Computed values

V7Ru (space group I4/mmm) / hybrid DFT (HSE06) / electronic DOS in a window of about ±0.2 eV centered on the Fermi energy 0.798 states/eV per atom